{"compound": "amorphous mixed oxide of indium, gallium and zinc in the atomic proportions 1:3:2", "system": "O atom (bonded to 2 In and 1 Ga at 1.82 to 2.23 Å), pristine, quenched model 3", "method": "r²SCAN", "remark": "such values missed their lab check; a learned potential made the glass", "¹⁷O C_Q [MHz]": 3.99, "quadrupolar asymmetry parameter η_Q": 0.62}